{"formula": "Ag2Al2STe3", "sg": "C2", "xc": "DFT (PBEsol)", "polycrystalline transverse sound velocity [km s⁻¹]": 1.868, "Debye temperature from elastic constants [K]": 207.7}
{"formula": "Hf3N", "sg": "P6322", "xc": "HISS", "N(E) within ~0.4 eV of EF [states/eV per atom]": 0.240}
{"formula": "Ir3Co", "sg": "Pmmm", "case": "V_{Ir}^× defect (next to 4 Co and 8 Ir), 32-site supercell, μ_Ir at the Ir-rich limit", "xc": "r2SCAN+rVV10", "remark": "doubtful: it includes the strain energy of another functional's geometry", "ΔEf [eV]": 2.31}
{"formula": "MgMn2F6", "sg": "R-3", "case": "(0001) slab, slab thickness = 10.1 Å", "xc": "HSE06 hybrid DFT", "magnetic moment [μ_B/atom]": 1.11}
{"formula": "β-AgGaO2", "case": "(010) slab, slab thickness = 10.6 Å", "xc": "HSE06 hybrid DFT", "surface energy γ [J/m2]": 1.05}
{"formula": "CoFe", "sg": "Pm-3m", "case": "(110) slab, slab thickness = 5.9 Å", "xc": "EAM (force field)", "surface energy γ [J/m2]": 1.76}
{"formula": "SrAu2ZnSn", "sg": "I-4m2", "xc": "HISS", "N(E) within ~0.2 eV of EF [states/eV per atom]": 0.400}
{"formula": "Sc4RuCu2Zn", "sg": "R-3m", "case": "V_{Ru}^× defect, 32-atom simulation cell", "xc": "r2SCAN meta-GGA", "N(E) within ~0.4 eV of EF [states/eV per atom]": 0.693}